With HSE06, we obtain for a Si vacancy with added 3 H near the interface of nitrided SiO2 on 4H-SiC(11-20) (2.2 Å into the 4H-SiC from interface 1) (remark: one site in one model; the defect moves or rebonds away from this site; its depth differs with its charge) a net spin moment of the cell at charge +3 of 0.00 μ_B.
With HSE06, we obtain for a near-interfacial As vacancy in the HfO2/InAs(001) heterostructure (In-terminated substrate) (5.0 Å deep in InAs, measured from interface 1 (upper cation-terminated (001) face of InAs against HfO2), 4 In neighbours) (remark: one site in one model) a net spin moment of the cell at charge +3 of 0.00 μ_B and a shortest In–In internuclear distance across the vacancy with defect charge q = +3 of 5.13 angstrom.
Calculations on a single Ge vacancy in the near-interface region of GeO2 on (001)-oriented Ge (depth 8.4 Å in Ge (interface 2), site coordinated by 4 Ge) with HSE06 (remark: one site in one model) yield a net spin moment of the cell at charge -1 of 1 μ_B, a shortest Ge–Ge internuclear distance across the vacancy with defect charge q = -1 of 3.25 angstrom and a max. Hirshfeld spin per atom (Ge, q = -1) of 0.18 μ_B.
With HSE06, we obtain for a Si vacancy near the interface of SiO2 on Si(111) (8.0 Å into the Si from interface 1, at a site bonded to 4 Si) (remark: one site in one model) a net spin moment of the cell at charge +1 of 1 μ_B, a shortest Si–Si internuclear distance across the vacancy with defect charge q = +1 of 2.92 angstrom and a max. Hirshfeld spin per atom (Si, q = +1) of 0.45 μ_B.
With r²SCAN, we obtain for one additional Ir atom in an amorphous SiOₓ network with x = 1.5 (charge q = +1, average of all cells) (remark: the glass is a bond-switching model) a net spin moment at the initial site of the migration path of 0.0 μ_B, a nearest-neighbour distance of Ir in the initial state of migration of 2.21 angstrom and an elastic strain energy of the glass network at the start of migration of 7.54 eV.
With HSE06, we obtain for V_Ga near the interface of SiO2 on polar Al0.25Ga0.75N surfaces (interface 2: N-polar Al0.25Ga0.75N(000-1) against SiO2, site 1.2 Å into Al0.25Ga0.75N with 4 N neighbours) (remark: one site in one model; the defect moves or rebonds away from this site) a net spin moment of the cell at charge +4 of 1 μ_B, a shortest N–N internuclear distance across the vacancy with defect charge q = +4 of 1.10 angstrom and a max. Hirshfeld spin per atom (N, q = +4) of 0.71 μ_B.
With HSE06, we obtain for an O vacancy near the interface of SiO2 on relaxed Si0.25Ge0.75(001) (within a-SiO2, 2.9 Å beyond interface 2, first shell of 2 Si) (remark: one site in one model) a net spin moment of the cell at charge 0 of 0.00 μ_B and a shortest Si–Si internuclear distance across the vacancy with defect charge q = 0 of 2.38 angstrom.
Calculations on a •N≡Ga3 dangling bond with an added F, near the interface of Al2O3 on GaN(0001) (at a depth of 1.2 Å in GaN, measured from interface 2 between its N face (000-1) and Al2O3) with HSE06 (remark: one site in one model; the passivant doesn't stay bonded at the defect; the defect moves or rebonds away from this site; its depth differs with its charge) yield a net spin moment of the cell at charge -1 of 1 μ_B, a distance from the F atom to its nearest bonded neighbor, Al, in the -1 charge state of 1.871 angstrom, an IAO-based partial atomic charge on F at total charge -1 of -0.52 e and a max. Hirshfeld spin per atom (N, q = -1) of 0.77 μ_B.
With RPBE-D3(0) on r2SCAN+rVV10 geometries, we obtain for one fluorine atom on suspended monolayer 1H-WS2 with a single top-side sulfur vacancy (where it ends up when dropped from above) a net magnetic moment of 1 μ_B.
Calculations on O interstitial near the amorphous HfO2/amorphous In2O3 interface (charge-dependent bonding (+2: 2 In + 1 O, -2: 3 In), 5.0 Å within a-In2O3 from interface 2) with HSE06 (remark: one site in one model; the defect moves or rebonds away from this site; its depth differs with its charge) yield a net spin moment of the cell at charge +1 of 1 μ_B, a distance from the O atom to its nearest bonded neighbor, In, in the +1 charge state of 2.042 angstrom, an IAO-based partial atomic charge on O at total charge +1 of -0.85 e and a max. Hirshfeld spin per atom (O, q = +1) of 0.57 μ_B.
With HSE06, we obtain for interstitial Ge near the interface of HfO2/SiO2 on Si0.75Ge0.25(001) strained to Si (2.3 Å into the amorphous SiO2 from interface 4, the lower (001) face of Si0.75Ge0.25 against SiO2, bonded to 3 O at charge +2, bonded to 1 H + 1 O + 1 Si at charge 0) (remark: one site in one model) a net spin moment of the cell at charge +2 of 0.00 μ_B, a distance from the Ge atom to its nearest bonded neighbor, O, in the +2 charge state of 1.919 angstrom and an IAO-based partial atomic charge on Ge at total charge +2 of 0.94 e.
With HSE06, we obtain for an N dangling bond (backed by two Si) with O in place of the N near the interface of SiO2 on Si3N4 (0.4 Å from interface 1 on the amorphous Si3N4 side) (remark: one site in one model) a net spin moment of the cell at charge 0 of 0.00 μ_B, a distance from the O atom to its nearest bonded neighbor, Si, in the 0 charge state of 1.630 angstrom and an IAO-based partial atomic charge on O at total charge 0 of -0.90 e.
With HSE06, we obtain for V_Ga close to the coherent Al0.5Ga0.5N/GaN(0001) heterointerface, Al0.5Ga0.5N strained to GaN (1.0 Å into the Al0.5Ga0.5N from interface 2, the N-face (000-1) of GaN against Al0.5Ga0.5N, site bonded to 4 N) (remark: one site in one model) a net spin moment of the cell at charge -2 of 1 μ_B, a shortest N–N internuclear distance across the vacancy with defect charge q = -2 of 3.46 angstrom and a max. Hirshfeld spin per atom (N, q = -2) of 0.73 μ_B.
Calculations on one N atom on free-standing monolayer h-BN with a divacancy (at the transition state for passing through) with RPBE-D3(0) on r2SCAN+rVV10 geometries (remark: bonds of the sheet break open; the top is no saddle, but the path's highest minimum; changing places with one of the sheet's atoms may be far easier) yield a net magnetic moment of 1 μ_B, a size of the largest atomic magnetic moment antiparallel to the main moment, integrated over its PAW sphere of 0.42 μ_B and a max. local moment magnitude (PAW sphere) of 0.54 μ_B.
Calculations on a Si vacancy with added 3 H near the interface of pseudomorphic Si0.75Ge0.25 on Si(001) (in the silicon, 3.4 Å away from interface 1) with HSE06 (remark: one site in one model) yield a net spin moment of the cell at charge 0 of 1 μ_B and a max. Hirshfeld spin per atom (Si, q = 0) of 0.49 μ_B.
With HSE06, we obtain for O vacancy with added N near the amorphous HfO2/amorphous Al2O3 interface (0.1 Å from interface 1 on the amorphous Al2O3 side) (remark: one site in one model) a net spin moment of the cell at charge 0 of 1 μ_B, a distance from the N atom to its nearest bonded neighbor, Al, in the 0 charge state of 1.856 angstrom, an IAO-based partial atomic charge on N at total charge 0 of -0.74 e and a max. Hirshfeld spin per atom (N, q = 0) of 0.71 μ_B.